{"formula": "LaTaFe₄Si₄", "sg": "C2/m, #12", "xc": "SevenNet-0 (machine-learned potential)", "bulk modulus B [GPa]": 178}
{"formula": "Pd₃Al₇", "sg": "Im3̄m, #229", "xc": "PBE", "computed energy band gap [eV]": 0.00}